Computed values

Be2Hg2SeS3 (Pm) by GGA-PBEsol -> reciprocal of the direction-averaged inverse hole effective mass 0.364 m₀, Hill shear modulus 30.22 GPa, E$_{Hill}$ 79.49 GPa, highest zone-center phonon frequency of the computed cell 578.2 cm⁻¹, Poisson's ratio (Voigt–Reuss–Hill average) 0.315, longitudinal sound velocity v$_l$ (polycrystalline) 4.229 km s⁻¹
TiCo2Al2 (I4/mmm), at 4 GPa by MACE-MPA-0 (machine-learned potential) (remark: doubtful: it relaxed to a cell whose proportions differ from the given one's by over 8%) -> lowest zone-center optical phonon frequency (negative if imaginary) 172.9 cm⁻¹
Y$_2$Sc$_2$O (P4/mmm) by MACE-MPA-0 (machine-learned potential) -> C$_{44}$ 66.60 GPa, Poisson's ratio (Voigt–Reuss–Hill average) 0.240, longitudinal sound velocity v$_l$ (polycrystalline) 5.648 km s⁻¹, v$_t$ (polycrystal) 3.302 km s⁻¹, Debye characteristic temperature from elastic data 389.7 K
BaSrCdF$_6$ (Imm2) by PET-MAD-S 1.6 (machine-learned potential) -> lowest zone-center optical phonon frequency (negative if imaginary) 72.54 cm⁻¹
Ni$_2$AgAu (P2/m) by r2SCAN+SOC -> average DOS within approximately ±0.2 eV of the Fermi level 0.912 states/eV per atom, maximum spin magnetic moment on a single atom 0.647 μ_B, magnitude of the largest atomic orbital magnetic moment 0.064 μ_B
Y$_4$ZnAl (P4/mmm) by HSE (remark: doubtful: it includes the strain energy of another functional's geometry) -> E$_{form}$ -0.29 eV atom⁻¹
rhombohedral Al4C3 (R-3m), +1% biaxial strain in the (10-10) plane by HSE -> calculated direct band gap 2.900 eV
ZrMgSi (P-6m2) by PET-OMAD-S (machine-learned potential) (remark: doubtful: it relaxed to a cell whose proportions differ from the given one's by over 8%) -> E$_{form}$ -0.29 eV atom⁻¹
Ta$_3$Pt$_4$Cu (Pmmm) by GGA-PBEsol -> bulk modulus B$_0$ 259 GPa
CdAsO$_2$Cl (P2$_1$/m) by SevenNet-0+D3(BJ) (machine-learned potential) -> Hill shear modulus 17.03 GPa, E$_{Hill}$ 45.62 GPa, Poisson's ratio (Voigt–Reuss–Hill average) 0.340, longitudinal sound velocity v$_l$ (polycrystalline) 3.758 km s⁻¹, v$_t$ (polycrystal) 1.852 km s⁻¹, Debye characteristic temperature from elastic data 240.6 K
CdInGaTe$_4$ (I-4) by r²SCAN -> conduction-band effective mass 0.14 m₀
TaAgNiCu (I-4m2), on the lattice of TaRhNiCu by WC -> average DOS within approximately ±0.2 eV of the Fermi level 1.005 states/eV per atom, average electron speed at the Fermi level 1.891 10⁵ m/s, maximum spin magnetic moment on a single atom 0.000 μ_B
B1 CdO by rev-vdW-DF2 -> density 7.991 g/cm³, ⟨d$_{NN}$⟩ 2.372 Å, length of lattice vector a 4.744 Å, mean bond length between the Cd site and its 2 nearest neighbours 2.372 Å [experiment: density 8.238 g/cm³ (cubic, 300 K, X-ray cell volume), a = 4.7 Å]
MgPb$_5$ZnTe$_7$ (R3m) by r²SCAN -> calculated electronic band gap 0.74 eV
Sr$_2$CoO$_3$ (Immm) by r²SCAN -> lowest zone-center optical phonon frequency (negative if imaginary) 125.1 cm⁻¹
PNO$_2$F$_6$ (C2/m), at 3 GPa by HSE06+D3 (remark: doubtful: two programs disagree under rVV10) -> length of lattice vector a 8.370 Å, shortest N–neighbor distance in the first coordination shell 1.121 Å, largest N–ligand distance in the first coordination shell 1.121 Å, ΔV/V -10.42 %
PbGe2Te3 (Cm), -2% biaxial strain in the (001) plane by GGA-PBEsol (remark: without LO-TO splitting) -> maximum zone-center phonon frequency (no LO-TO splitting) 144 cm⁻¹
Ti2TaPd3Ge3 (Amm2) by GGA-PBEsol -> V/N 15.3 Å3/atom
BaSnS$_3$ (R-3c) by vdW-DF-C09 -> calculated electronic band gap 0.22 eV
MgZn2STeSe (C2, #5) by RS-DDH -> calculated electronic band gap 2.62 eV
ScHfIr$_2$ (I4/mmm) by PET-OMat-S (machine-learned potential) (remark: without LO-TO splitting) -> maximum zone-center phonon frequency (no LO-TO splitting) 260 cm⁻¹
TaW2Ti (Pm) by GGA-PBEsol -> Poisson's ratio (Voigt–Reuss–Hill average) 0.343, longitudinal sound velocity v$_l$ (polycrystalline) 4.726 km s⁻¹, v$_t$ (polycrystal) 2.312 km s⁻¹, Debye characteristic temperature from elastic data 306.1 K
Pt$_3$Ni$_2$Au (P4/mmm), at 5 GPa by HSE -> average DOS within approximately ±0.2 eV of the Fermi level 0.357 states/eV per atom, spin polarisation near the Fermi level -27.64 %, maximum spin magnetic moment on a single atom 1.302 μ_B
NiTe2 (Pnnm) by DFT-LDA -> lowest zone-center optical phonon frequency (negative if imaginary) 67.36 cm⁻¹